First-principles data

tantalum on the hafnium site near the interface of a-HfO2 on a-SiO2, 0.1 Å deep in the a-HfO2 layer measured from interface 2, bonded to 7 O by HSE06 (remark: one site in one model; a metastable level; includes a wider rearrangement of the stack; this method missed its lab check) => transition level above valence band of amorphous HfO2 (+1/0) 4.36 eV, transition level below conduction band of amorphous HfO2 (+1/0) 1.19 eV, transition level above valence band of amorphous SiO2 (+1/0) 4.83 eV, transition level below conduction band of amorphous SiO2 (+1/0) 2.64 eV, transition level above valence band of amorphous HfO2 (0/-1) 3.96 eV, transition level below conduction band of amorphous HfO2 (0/-1) 1.59 eV
Al-Nb compound Al3Nb (I4/mmm), H_i–V_Nb pair, D0₂₂ phase by PBEsol (remark: not checked against measurements) => formation energy relative to that of H's most stable site (extreme Al-rich limit, where a native defect costs no energy) 0.00 eV, formation energy relative to that of H's most stable site (extreme Nb-rich limit, where a native defect costs no energy) 2.80 eV, formation energy relative to that of H's most stable site (chemical potentials midway between their two extremes) 1.27 eV
sixfold-coordinated site on the α-AlF3 (01-12) surface, ligand transfer F* + BCl3 → Cl* + BFCl2, which hands Cl to a top Al atom (originally bonded to 6 F), 1.92 nm² slab cell by RPBE//r2SCAN+rVV10 (remark: r2SCAN+rVV10 missed its lab check on barriers; a lower path may exist) => activation barrier (from the adsorbed state) 0.78 eV, transition-state energy (relative to the separated reactants) 0.95 eV, reverse barrier (from the adsorbed products) 0.72 eV
bixbyite O3Y2, point defect Ru_i, in the energetically most favorable arrangement on its migration route by HSE06 (remark: not checked against measurements) => relaxation volume (charge +1, Fermi level at the valence band top) 7.8 Å³, relaxation volume (charge +1, Fermi level at the conduction band bottom) 12.4 Å³
the gas-phase ligand exchange SiHCl3 + BBr3 → SiBrCl3 + BHBr2 by transition-state theory with Eckart tunneling on PBE0-D3(BJ)//ωB97X-D3(BJ) (remark: not checked against measurements) => log10 of the rate constant in cm³ molecule⁻¹ s⁻¹ (100 °C, high-pressure limit) -27.8, log10 of the rate constant in cm³ molecule⁻¹ s⁻¹ (200 °C, high-pressure limit) -25.1, log10 of the rate constant in cm³ molecule⁻¹ s⁻¹ (300 °C, high-pressure limit) -23.4, log10 of the rate constant in cm³ molecule⁻¹ s⁻¹ (400 °C, high-pressure limit) -22.1
amorphous indium gallium zinc oxide with an atomic ratio of In:Ga:Zn = 2:3:1, O atom (bonded to 1 In and 2 Ga at 1.84 to 2.15 Å), non-defective cell, melt-quench realization 5 by r2SCAN with semicore states (remark: such values missed their lab check; a learned potential made the glass) => quadrupole coupling C_Q of ¹⁷O 4.91 MHz
F-43m phase of AlP with Se-for-P substitution at 6.25% of the P positions (doping level 1.5×10²¹ cm⁻³), without spin-orbit coupling, periodic arrangement of neutral dopant atoms, undoped bulk r2SCAN cell dimensions by TASK on r2SCAN geometries (remark: not checked against measurements) => Fermi level above the conduction band edge (undoped host with as many electrons in rigid bands) 0.550 eV, density of states at the Fermi level (undoped host with as many electrons in rigid bands) 5.1e+21 per eV per cm³
Al(CH3)2 adsorbed on Al/Ir-terminated IrAl(110) precovered with 3.9 Al per nm², 1.02 nm² cell by r2SCAN+rVV10//rev-vdW-DF2 (remark: the same calculation in rev-vdW-DF2 missed its lab check on clean surfaces) => formation energy (against Al(s), CH4(g) and H2(g)) -0.34 eV, change in adsorption energy from the clean surface (positive if weaker) 0.30 eV
otherwise H-covered Ge(001) with a (2×1) reconstruction, reaction AsH2C(CH3)3(g) → AsHC(CH3)3* + H* (dissociative adsorption; AsHC(CH3)3 goes to the Ge atom and H to the Sn atom) at the two atoms of one dimer (bare Ge and bare Sn), in-plane supercell area 2.56 nm² by r2SCAN+rVV10 => length of the new As-Ge bond in the product 2.44 Å, length of the new H-Sn bond in the product 1.72 Å
gaseous YCp3, name: tris(cyclopentadienyl)yttrium by binary-encounter-Bethe (BEB) theory on G0W0 levels//ωB97X-D3(BJ) (remark: not checked against measurements) => total electron-impact ionization cross section at 50 eV 40.3 Å², total electron-impact ionization cross section at 70 eV 41.9 Å², total electron-impact ionization cross section at 100 eV 40.3 Å², total electron-impact ionization cross section at 200 eV 31.4 Å², total electron-impact ionization cross section at 500 eV 18.2 Å², total electron-impact ionization cross section at 1000 eV 11.0 Å²
amorphous Ga-Zn mixed oxide with a molar Ga-to-Zn ratio of 1:2, O atom (neighbours Ga at 1.82 Å (which has 4 O), Ga at 1.89 Å (4 O), Ga at 1.91 Å (4 O); 2.5 Å from the defect) at an O vacancy (charge +2; the missing O was bonded to 2 Ga and 2 Zn; nearest metals Zn at 2.1 Å, Ga at 2.2 Å, Ga at 2.5 Å, Zn at 2.6 Å and Zn at 3.1 Å), broadening of 1 eV, energy axis shifted so the ZnO peak matches experiment by r2SCAN with a full core hole (remark: such values missed their lab check; a learned potential made the glass; includes a lasting rearrangement of the glass) => onset of the O K-edge absorption (where the cross-section reaches 0.25 Mb) 532.78 eV, centroid of the O K-edge absorption (over 528 to 548 eV) 539.07 eV, peak energy of the O K-edge absorption (1st of 2 peaks) 534.2 eV, peak energy of the O K-edge absorption (2nd of 2 peaks) 544.7 eV
cod adsorbed on Al/Cu-terminated η2-CuAl(001) (axes b < c < a), cod: 1,5-cyclooctadiene by r2SCAN+rVV10//rev-vdW-DF2 (remark: the same calculation in rev-vdW-DF2 missed its lab check) => adsorption energy (negative if bound) -1.35 eV, formation energy (against CH4(g) and H2(g)) 7.86 eV